InGaZnO4 in the amorphous state, O atom (bonded to 1 In and 2 Ga; 3.51 Å from the defect) at an O vacancy holding two H (charge +2; as one H on metal and a hydroxyl; the missing O was bonded to 2 In and 1 Zn; nearest metals In at 2.0 Å, In at 2.3 Å, Zn at 2.7 Å, Ga at 3.4 Å and Ga at 3.6 Å); r2SCAN (remark: not checked against measurements; a learned potential made the glass; the structure isn't a minimum in HSE06; without the cell's charged background, about 0.2 eV higher per unit of positive charge; with the core hole its sign may differ); initial-state O 1s binding-energy shift (relative to its element's mean in the defect-free film): -0.41 eV; initial-state O 1s binding-energy shift (relative to the same atom without the defect): 0.17 eV